Computed values

RPBE//rev-vdW-DF2 run on Al(CH3)F2* → AlF2* + CH3* on Rh(211) (remark: this method puts whole depositions too far uphill) finished: ΔE_rxn (species adsorbed separately) = -0.39 eV
RPBE//rev-vdW-DF2 run on step in which adsorbed CH2CHCHCH and adsorbed O react to give adsorbed CH2CHCCH and adsorbed OH on Ru(10-15) (remark: not checked against measurements) finished: ΔE_rxn (species adsorbed separately) = -0.10 eV
r2SCAN+rVV10//rev-vdW-DF2 run on surface reaction AlH3Cl(ads) + TiCl3(ads) → TiHCl3(ads) + AlH2Cl(ads) on Al-terminated Al3Ti(110) (remark: this method puts whole depositions too far uphill; may include the slab's own magnetism) finished: ΔE_rxn (species adsorbed separately) = -0.40 eV
HSE06-D3(BJ)//r2SCAN+rVV10 run on amorphous Al2O3 with 7.2 OH per nm², reaction O-H* + AlMe2(OiPr) → O-AlMe(OiPr)* + CH4 (AlMe2(OiPr) = isopropoxodimethylaluminium), 1.11 nm² cell (remark: not checked against measurements; one patch of a glass that a learned potential made; the slab has a lower form) finished: ΔEr for forming the adsorbed products from the non-interacting reactants = -3.39 eV, reaction energy to the fully separated products, referenced to the separated reactants = -3.25 eV, ΔE_des (gaseous product) = 0.14 eV
RPBE//rev-vdW-DF2 run on the reaction CHNH* → CH* + NH* on Si-terminated NbSi2(10-12) (remark: not checked against measurements; the surface itself rearranges) finished: ΔE_rxn (species adsorbed separately) = -1.06 eV
r2SCAN+rVV10 run on (2×1) Si(100) with one chlorine atom chemisorbed on each atom of the surface dimers, etch step (*Si)2(*SiCl)SiCl + Br2(g) → (*Si)2SiBrCl + *SiBrCl (Br2 breaking the Si-Si dimer bond), cell area 1.18 nm² (remark: not checked against measurements; a ligand bridges two atoms, which the equation doesn't show) finished: reaction energy from separated reactants to product = -0.62 eV
r2SCAN+rVV10//rev-vdW-DF2 run on splitting of an adsorbed N2H4 molecule into 2 NH2 adspecies on Ni(111) (remark: not checked against measurements) finished: ΔE_rxn (species adsorbed separately) = -1.59 eV
HSE06-D3(BJ)//r2SCAN+rVV10 run on a-SiO2 in the dried state (surface concentration of free OH: 1.4/nm²) with Si sites that are strained and exposed, reaction HfCp(NMe2)3 → Hf(C5H5)(NMe2)2* + NMe2* (opening one of the surface's Si-O bonds; HfCp(NMe2)3 = (cyclopentadienyl)tris(dimethylamido)hafnium), surface cell area 1.45 nm² (remark: not checked against measurements; one patch of a glass that a learned potential made; the slab has a lower form) finished: ΔEr for forming the adsorbed products from the non-interacting reactants = -4.06 eV
r2SCAN+rVV10 run on m-ZrO2(-111) hydroxylated with 4.5 bridging OH nm⁻², reaction Zr(NMe2)4 → Zr(NMe2)3* + NMe2* (with further changes of bonds; Zr(NMe2)4 = tetrakis(dimethylamido)zirconium), surface cell area 1.33 nm² (remark: not checked against measurements; other bonds change too) finished: ΔEr for forming the adsorbed products from the non-interacting reactants = -4.16 eV
r2SCAN+rVV10//rev-vdW-DF2 run on elementary step CH3CH(CH3)NCHCHNC(CH3)CH3* → CH3CH(CH3)NCHCHNC(CH2)CH3* + H* at the Ni/Si-terminated (111) surface of NiSi (remark: not checked against measurements; the surface itself rearranges) finished: ΔE_rxn (species adsorbed separately) = -0.91 eV
RPBE//r2SCAN+rVV10 run on NH2/NH-terminated a-Si3N4 (4.3 NH2 nm⁻², 4.3 NH nm⁻²), etch step (*N)2SiF2 + H2O(g) → (*N)SiF2(OH) + *NH (H2O breaking the Si-N back bond; once the site has reacted with 1 HF; the site also has a dative bond to *NH), at the Si that starts bonded to F at 1.64, F at 1.68, N at 1.86, N at 1.96 and N at 1.97 Å, whose 1.96 Å bond breaks, 1.16 nm² cell (remark: not checked against measurements; its edge-sharing tetrahedra may be unusually reactive; one patch of a glass that a learned potential made; one site of one small amorphous model; other bonds change too; the surface is metastable, as it has a lower form) finished: reaction energy from separated reactants to product = -0.63 eV
optB88-vdW//rev-vdW-DF2 run on reaction SiCl* → Cl* + Si* on Si-terminated HfSi(210) (axes b < c < a) (remark: not checked against measurements) finished: ΔE_rxn (species adsorbed separately) = -0.44 eV
r2SCAN+rVV10 run on amorphous SiN:H containing 20 at.% hydrogen (modeled as Si44N62H26), reaction Si-H + NH3 → Si-NH2 + H2 of one molecule with one Si-H bond, average of 3 typical bonds (remark: this method missed its lab check on reaction energies; the glass is a bond-switching model; at some sites it includes a lasting rearrangement of the glass) finished: reaction energy (relative to the gas-phase molecule and pristine glass, by-product in the gas phase, negative if exothermic) = -0.42 eV
RPBE//rev-vdW-DF2 run on step in which adsorbed Mo(C6H6)(CO)3 and adsorbed O react to give adsorbed Mo(C6H6)(CO)2 and adsorbed CO2 on Mo(110) (remark: this method puts whole depositions too far uphill) finished: ΔE_rxn (species adsorbed separately) = 1.19 eV
optB88-vdW//rev-vdW-DF2 run on the reaction SiBr2N(CH3)2* → N(CH3)2* + SiBr2* on Si-terminated Mo3Si(110) (remark: not checked against measurements) finished: ΔE_rxn (species adsorbed separately) = 0.31 eV
optB88-vdW//rev-vdW-DF2 run on reaction HF* → F* + H* on Si/Ti-terminated C54-TiSi2(131) (axes a < b < c) (remark: not checked against measurements) finished: ΔE_rxn (species adsorbed separately) = -1.51 eV